When PbTe [P63/mmc] is calculated with r2SCAN meta-GGA, the computed bandgap is 0.38 eV. Experimentally, PbTe (rock salt, Fm-3m) has a band gap of 0.32 eV (300 K).
When Ba<sub>2</sub>Tl<sub>2</sub>O<sub>5</sub> [Ima2] ((001) plane strained biaxially by +2.4%, remaining dimensions unchanged) is calculated with PET-MAD-S 1.6 (machine-learned potential), the wavenumber of the lowest-lying optical phonon at the Brillouin zone centre (negative if imaginary) is -187.6 cm⁻¹.
We ran r2SCAN meta-GGA on Al2SeSTe [Cc] and found that its average of the 4 shortest interatomic distances from the Al site is 2.420 Å.
We ran DFT (PBEsol) on TaNS [C2/m] (remark: doubtful: it relaxed to a cell whose proportions differ from the given one's by over 8%) and found that its electron band mass is 1.05 m_e.
When FeIn [P4/mmm] is calculated with DFT (PBEsol), the average DOS within approximately ±0.2 eV of the Fermi level is 1.249 states/eV per atom, the Fermi-surface average of v<sub>F</sub> is 3.113 10⁵ m/s, the DOS spin polarization near E<sub>F</sub> is -68.52 % and the maximum spin magnetic moment on a single atom is 2.145 μ_B.
When Mg<sub>2</sub>AgZn<sub>2</sub>Hg [C2/m] (biaxially strained by +1.5% in the (001) plane) is calculated with HSE06 hybrid DFT, the average DOS within approximately ±0.2 eV of the Fermi level is 0.236 states/eV per atom and the avg. in-plane stress (+ = tension) is 2.068 GPa.
When NbRu<sub>2</sub>Zn [Fm-3m] (external pressure of 10 GPa) is calculated with PET-MAD-S 1.6 (machine-learned potential), the atomic volume is 13.9 Å³ per atom.
When TaVMoRu [P4mm] (biaxially strained by +1% in the (100) plane) is calculated with r2SCAN meta-GGA (remark: without LO-TO splitting), the highest optical phonon frequency at Γ is 303 cm⁻¹.
We ran HSE06 hybrid DFT on CdHg<sub>2</sub>Zn<sub>2</sub>S<sub>5</sub> [I-4m2] (cell parameters taken from CdHg<sub>2</sub>Zn<sub>2</sub>Se<sub>5</sub>) and found that its wavenumber of the lowest-lying optical phonon at the Brillouin zone centre (negative if imaginary) is 24.11 cm⁻¹.
When CsLi2SeCl [I4mm] is calculated with HSE06 hybrid DFT, the ΔE<sub>f</sub> is -1.61 eV per atom.
When Mo<sub>3</sub>Cu [P2/m] is calculated with DFT (PBEsol) (remark: without LO-TO splitting), the highest optical phonon frequency at Γ is 239 cm⁻¹.
We ran r2SCAN meta-GGA on LiNbIrGa [F-43m] and found that its ΔE<sub>f</sub> is -0.70 eV per atom.